r²SCAN predicts that Cd4Zn4S7Se (space group P3m1, trigonal) has a V/N of 23 A^3/atom.

SevenNet-l3i5 (machine-learned potential) predicts that Cu2SiS3 (space group Cmc21) (-3% biaxial strain in the (001) plane) has a V/N of 17 A^3/atom.